Simulation summary

We ran r²SCAN on Ca4Mg3Au (P4/mmm) and found that its formation energy from the elements is -0.3 eV per atom.

When Y2Pd2Sn (C2/c) is calculated with r²SCAN, the N_4d(E_F) of Y in states/(eV·Y atom) is 0.60, the N_4d(E_F) of Pd in states/(eV·Pd atom) is 0.13, the N_5s(E_F) of Sn in states/(eV·Sn atom) is 0.019 and the N_5p(E_F) of Sn in states/(eV·Sn atom) is 0.25.

When Heusler Ru2TaGa (Fm-3m) is calculated with r²SCAN, the NN Ru–Ga separation is 2.66 Å and the NN Ru–Ta separation is 2.66 Å.

When Sr(IO3)2 (strontium iodate) (P-1) is calculated with r²SCAN, the non-SOC r2SCAN band gap is 4.05 eV.

We ran r2SCAN + SOC on K2TlRhCl6 (R-3) and found that its r2SCAN+SOC band gap is 1.71 eV.

We ran r²SCAN on Pd2Cu2Zn3 (C2/m) and found that its mean Bader basin volume V_Bader of Pd is 16.6 Å³, its mean Bader basin volume V_Bader of Cu is 12.4 Å³ and its mean Bader basin volume V_Bader of Zn is 11.6 Å³.

We ran r²SCAN on MnPd2Ag (P4/mmm) and found that its volume magnetization μ_0M is 0.87 T and its spin polarization at the Fermi level is -2 %.

When Na3FeSn3S8 (R-3m) is calculated with r²SCAN, the electronic density of states N(E_F) with SO coupling is 0.20 per eV per atom.

We ran r2SCAN+U on Fe3F8·2H2O (P-1) and found that its shear modulus G is 31.9 GPa, its Young's modulus is 78.7 GPa, its negative ratio of transverse to axial strain is 0.23, its density is 3.19 g/cm^3, its bulk modulus under hydrostatic loading is 47.0 GPa and its universal elastic anisotropy index is 1.2.

We ran r2SCAN+rVV10 shifted to the HSE06 gap on RbLiZnCl4 (P21/m) and found that its refractive index extrapolated to infinite wavelength is 1.67, its electronic part of the relative permittivity (ε_el) is 2.80, its RI at 589 nm is 1.69, its long-wavelength birefringence is 0.024, its birefringence at 589 nm is 0.025 and its Abbe number is 48.

We ran r2SCAN+U on Mn4O7F (P21) and found that its ρλ product along the least favorable axis is 369 ×10⁻¹⁶ Ω m² and its degree of spin polarization of the current is 100 %.

We ran r²SCAN on AgNbO3 (silver niobate) (Pbcm) and found that its electron DOS mass m_de is 2.0 mₑ, its conduction band effective density of states N_c at room temperature is 7.1e+19 per cm³, its spacing of the two lowest CBs is 0.00 eV, its hole effective mass m_p* is 7.0 mₑ, its DOS effective mass m*_DOS (holes) is 9.9 mₑ and its effective DOS N_v (T = 300 K) is 7.8e+20 per cm³.